DFT results

## cubic Y2O3 [Ia-3], Si on Y's site next to a vacancy of O, charge -1, on the Y site with 6 O at 2.25 to 2.33 Å
r²SCAN results
remark: such values missed their lab check, which had only other elements
ΔEB(Y 3d) w.r.t. perfect bulk (initial-state approx., 1 atom, 3.0 Å from defect center): -0.05 eV
Y 3d binding energy shift from the defect-free crystal in the initial-state approximation, for one atom 3.1 Å from the defect centre (lower value of 2 site types at this distance): -0.17 eV
initial-state ΔEB(Y 3d) w.r.t. perfect crystal (one atom at r = 3.1 Å from defect center, higher-valued of 2 site types at this r): -0.11 eV
ΔEB(Y 3d) w.r.t. perfect bulk (initial-state approx., 1 atom, 3.6 Å from defect center): -0.26 eV
ΔEB(Y 3d) w.r.t. perfect bulk (initial-state approx., 1 atom, 3.7 Å from defect center): -0.18 eV
ΔEB(Y 3d) w.r.t. perfect bulk (initial-state approx., 1 atom, 4.1 Å from defect center): -0.64 eV